First-principles data

Calculations on orthorhombic Zn2Cd3S2Te3 in Imm2, No. 44 with HSE06 hybrid DFT yield a density of 5.320 g/cm³, a mean distance to the nearest neighbour of 2.538 Å, a lattice constant a of 4.329 Å, a lattice constant b of 21.50 Å, a lattice constant c of 6.139 Å and a mean distance from Cd to its 4 nearest neighbours of 2.700 Å.
Calculations on In4SnS3 in I4/mmm with r2SCAN meta-GGA yield a density of 5.940 g/cm³, a mean distance to the nearest neighbour of 2.798 Å, a lattice constant a of 5.776 Å, a lattice constant c of 11.30 Å and a mean distance from the Sn site to its 6 nearest neighbours of 2.898 Å.
Calculations on cubic ScHfIr2 in Fm-3m, No. 225 with DFT (PBEsol) yield a density of 15.09 g/cm³, a mean distance to the nearest neighbour of 2.790 Å, a lattice constant a of 6.444 Å and a mean distance from the Sc site to its 8 nearest neighbours of 2.790 Å.
With r2SCAN meta-GGA, we obtain for CdCu2GeTeSe3 in Cm a density of 5.752 g/cm³, a mean distance to the nearest neighbour of 2.464 Å, a lattice constant a of 8.327 Å, a lattice constant b of 8.298 Å, a lattice constant c of 6.977 Å and a β of the conventional cell of 125.9 °.
With r2SCAN meta-GGA, we obtain for hexagonal La3Al4Ge2 in P-62m, No. 189 a density of 5.352 g/cm³, a mean distance to the nearest neighbour of 2.880 Å, a lattice constant a of 7.369 Å, a lattice constant c of 4.420 Å and a mean distance from the La site to its 11 nearest neighbours of 3.286 Å.
With DFT (PBEsol), we obtain for orthorhombic Cd3SSe2 in Cmc21, No. 36 a density of 5.418 g/cm³, a lattice constant c of 6.914 Å and a mean distance from the Cd site to its 4 nearest neighbours of 2.597 Å.
Calculations on cubic MgZrIrIn in F-43m, No. 216 (+1.5% uniaxial strain along [110]) with r2SCAN meta-GGA yield a density of 9.723 g/cm³, a mean distance to the nearest neighbour of 2.848 Å, a shortest distance from Ir to its first shell of neighbours of 2.846 Å, a longest distance from Ir to its first shell of neighbours of 2.879 Å and a mean transverse strain of -0.465 %.
Calculations on orthorhombic Cs4Au2SbP in Amm2, No. 38 with r2SCAN meta-GGA yield a density of 5.747 g/cm³, a mean distance to the nearest neighbour of 3.068 Å, a lattice constant a of 7.038 Å, a lattice constant b of 11.38 Å, a lattice constant c of 7.783 Å and a mean distance from Sb to its 2 nearest neighbours of 2.681 Å.
Calculations on TaNi in P4/nmm with r2SCAN meta-GGA yield a density of 13.96 g/cm³, a mean distance to the nearest neighbour of 2.570 Å, a lattice constant a of 3.140 Å, a lattice constant c of 5.782 Å and a mean distance from the Ni site to its 14 nearest neighbours of 2.785 Å.
With r2SCAN meta-GGA, we obtain for tetragonal CsNaLiF3 in I4mm, No. 107 a density of 3.971 g/cm³, a mean distance to the nearest neighbour of 2.188 Å, a mean distance from Na to its 5 nearest neighbours of 2.210 Å and a mean distance from Li to its 5 nearest neighbours of 2.080 Å.
Calculations on Mg3HgS3Se in Cm with r2SCAN meta-GGA yield a density of 3.825 g/cm³, a mean distance to the nearest neighbour of 2.479 Å, a lattice constant a of 15.09 Å, a lattice constant b of 4.120 Å, a lattice constant c of 7.085 Å and a β of the conventional cell of 117.8 °.
Calculations on monoclinic Pt2Pd2Te6SeS in Cm, No. 8 with r2SCAN+D3(BJ) yield a density of 8.919 g/cm³, a mean distance to the nearest neighbour of 2.632 Å, a lattice constant a of 21.37 Å, a lattice constant b of 3.963 Å, a lattice constant c of 6.869 Å and a β of the conventional cell of 108.7 °.
With r2SCAN meta-GGA, we obtain for tetragonal Mg4La2AlInO2 in I4/mmm, No. 139 a density of 4.438 g/cm³, a mean distance to the nearest neighbour of 2.514 Å, a lattice constant a of 6.496 Å, a lattice constant c of 9.733 Å and a mean distance from the Mg site to its 2 nearest neighbours of 2.297 Å.
With r2SCAN meta-GGA, we obtain for tetragonal MoRh in P4/mmm, No. 123 a density of 11.36 g/cm³, a mean distance to the nearest neighbour of 2.731 Å, a lattice constant a of 2.731 Å, a lattice constant c of 3.897 Å and a shortest distance from Rh to another atom of 2.731 Å.
Calculations on orthorhombic Sc3AlC in Cmmm, No. 65 with r2SCAN meta-GGA yield a density of 3.147 g/cm³, a mean distance to the nearest neighbour of 2.385 Å, a lattice constant a of 6.377 Å, a lattice constant b of 12.71 Å, a lattice constant c of 4.526 Å and a mean distance from the C site to its 6 nearest neighbours of 2.247 Å.
With r2SCAN meta-GGA, we obtain for Cu2CdGeS2Te2 in Fmm2 a density of 5.470 g/cm³, a mean distance to the nearest neighbour of 2.416 Å, a lattice constant a of 8.240 Å, a lattice constant b of 8.285 Å, a lattice constant c of 11.23 Å and a mean distance from the Cu site to its 4 nearest neighbours of 2.449 Å.
Calculations on cubic RhIn in P213, No. 198 with r2SCAN meta-GGA yield a density of 10.60 g/cm³, a mean distance to the nearest neighbour of 2.714 Å, a lattice constant a of 5.147 Å and a mean distance from the In site to its 13 nearest neighbours of 2.956 Å.
With HSE06 hybrid DFT, we obtain for monoclinic Tl2BaCd2O4 in C2/m, No. 12 a density of 7.379 g/cm³, a mean distance to the nearest neighbour of 2.295 Å, a lattice constant a of 12.90 Å, a lattice constant b of 3.925 Å, a lattice constant c of 9.481 Å and a β of the conventional cell of 128.5 °.
Calculations on monoclinic BaHBrCl in Pm, No. 6 with r2SCAN meta-GGA yield a density of 3.876 g/cm³, a mean distance to the nearest neighbour of 2.513 Å, a lattice constant a of 5.329 Å, a lattice constant b of 5.379 Å, a lattice constant c of 7.585 Å and a β of the conventional cell of 90.76 °.
With r2SCAN meta-GGA, we obtain for BaAu2Ni in R-3m a density of 10.17 g/cm³, a mean distance to the nearest neighbour of 2.799 Å, a lattice constant a of 4.473 Å, a lattice constant c of 16.67 Å and a mean distance from the Au site to its 6 nearest neighbours of 2.708 Å.
With HSE06 hybrid DFT, we obtain for tetragonal scheelite LuNbO4 a density of 7.697 g/cm³, a mean distance to the nearest neighbour of 1.935 Å, a lattice constant a of 5.137 Å, a lattice constant c of 10.85 Å and a mean distance from Lu to its 8 nearest neighbours of 2.322 Å.
Calculations on Y3Zr3Sb2As4 in P-1 with r2SCAN meta-GGA yield a density of 6.292 g/cm³, a mean distance to the nearest neighbour of 2.781 Å, a lattice constant a of 7.024 Å, a lattice constant b of 7.033 Å, a lattice constant c of 7.065 Å and a mean distance from Sb to its 6 nearest neighbours of 2.970 Å.
With r2SCAN meta-GGA, we obtain for rhombohedral MgZnC2N4 in R-3m, No. 166 (1 + 1 superlattice) a density of 3.288 g/cm³, a mean distance to the nearest neighbour of 1.466 Å, a lattice constant a of 3.248 Å, a lattice constant c of 28.15 Å, a mean distance from Mg to its 6 nearest neighbours of 2.188 Å and a mean distance from Zn to its 6 nearest neighbours of 2.179 Å.
Calculations on tetragonal Zr4MoAl3 in I4/mmm, No. 139 with r2SCAN meta-GGA yield a density of 5.880 g/cm³, a mean distance to the nearest neighbour of 2.899 Å, a lattice constant a of 4.609 Å, a lattice constant c of 14.41 Å and a mean distance from the Zr site to its 14 nearest neighbours of 3.117 Å.
With r2SCAN meta-GGA, we obtain for monoclinic Mg2TiO4 in C2/m, No. 12 a density of 3.286 g/cm³, a mean distance to the nearest neighbour of 1.941 Å, a lattice constant a of 10.93 Å, a lattice constant b of 3.144 Å, a lattice constant c of 4.981 Å and a β of the conventional cell of 108.6 °. Experiment gives Mg2TiO4 (cubic, Fd-3m) a density of 3520 kg/m³.
Calculations on tetragonal CeFe2P2 in I4/mmm, No. 139 with DFT (PBEsol) yield a density of 7.349 g/cm³.
Calculations on rhombohedral Mg2Cd3S4Te in R3m, No. 160 with r2SCAN meta-GGA yield a density of 4.049 g/cm³, a mean distance to the nearest neighbour of 2.538 Å, a lattice constant a of 4.204 Å, a lattice constant c of 51.59 Å and a mean distance from the Cd site to its 4 nearest neighbours of 2.558 Å.
Calculations on cubic CuTeF6 in Fm-3m, No. 225 with r2SCAN meta-GGA yield a density of 3.776 g/cm³, a mean distance to the nearest neighbour of 2.028 Å, a lattice constant a of 8.127 Å and a mean distance from the Cu site to its 6 nearest neighbours of 2.027 Å.
Calculations on trigonal RbAgPbF6 in P312, No. 149 with r2SCAN meta-GGA yield a density of 4.627 g/cm³, a mean distance to the nearest neighbour of 2.206 Å, a lattice constant a of 6.123 Å, a lattice constant c of 5.687 Å and a mean distance from the Rb site to its 6 nearest neighbours of 2.824 Å.
Calculations on ScTi2RuN in I4/mcm with r2SCAN meta-GGA yield a density of 5.959 g/cm³, a mean distance to the nearest neighbour of 2.220 Å, a lattice constant a of 5.649 Å, a lattice constant c of 8.934 Å and a mean distance from the Ru site to its 8 nearest neighbours of 2.751 Å.
With r2SCAN meta-GGA, we obtain for tetragonal CuIn2AsS2 in I-4m2, No. 119 a density of 5.080 g/cm³, a mean distance to the nearest neighbour of 2.446 Å, a lattice constant a of 4.100 Å, a lattice constant c of 16.81 Å and a mean distance from the S site to its 4 nearest neighbours of 2.433 Å.
With HSE06 hybrid DFT, we obtain for trigonal ScInPbI6 in P312, No. 149 a density of 4.590 g/cm³, a mean distance to the nearest neighbour of 3.005 Å, a lattice constant a of 7.922 Å, a lattice constant c of 7.510 Å and a mean distance from the I site to its first shell of neighbours of 2.899 Å.